DFT results

Within DFT (r2SCAN), a neutral Cu monovacancy (V_Cu) in tetragonal Cu₃AsTe₄ (space group No. 121) (under copper-rich conditions) is found to have a defect formation energy of 0.40 eV. Within r2SCAN+U, a neutral vanadium monovacancy (v_V) in monoclinic V₂P₃O₁₀ (space group No. 11) (under vanadium-rich conditions) is found to have a defect formation energy of 4.34 eV. A neutral O monovacancy (V_O) in monoclinic Bi₅Ir₂O₁₂ (space group No. 12) (under oxygen-rich conditions) was studied in DFT (r2SCAN), where its defect formation energy equals 1.47 eV. Within DFT (r2SCAN), a neutral Sb monovacancy (V_Sb) in trigonal Mg₂Pd₃Sb (space group No. 164) (under antimony-rich conditions) is found to have a defect formation energy of 2.15 eV. Within DFT (r2SCAN), a neutral Ga vacancy in Zr3GaC2 (space group P63/mmc) (Ga-rich) is found to have a defect formation energy of 2.44 eV. Within DFT (r2SCAN), a neutral O monovacancy (v_O) in triclinic Bi₃VO₇ (space group No. 2) (under oxygen-rich conditions) is found to have a defect formation energy of 3.29 eV. A neutral O monovacancy (V_O) in rhombohedral double perovskite Ba₂BiSbO₆ (under oxygen-rich conditions) was studied in DFT (r2SCAN), where its defect formation energy equals 3.68 eV. Within DFT (r2SCAN), a neutral Al monovacancy (V_Al) in tetragonal ZnAl₂GeN₄ (space group No. 121) (under aluminum-rich conditions) is found to have a defect formation energy of 9.41 eV. A neutral N vacancy in Sc2GeN (space group P63/mmc) (N-rich) was studied in DFT (r2SCAN), where its defect formation energy equals 5.12 eV. A neutral O monovacancy (V_O) in orthorhombic ordered Mg₀.₇₅Hg₀.₂₅O (space group No. 31) (under oxygen-rich conditions) was studied in DFT (r2SCAN), where its defect formation energy equals 3.51 eV. A neutral O vacancy in TiNb3O6 (space group R-3) (O-rich) was studied in hybrid DFT (HSE06), where its defect formation energy equals 5.65 eV. Within r2SCANh, a neutral Te monovacancy (V_Te) in cubic Cs₂HgTe (space group No. 225) (under tellurium-rich conditions) is found to have a defect formation energy of 3.66 eV.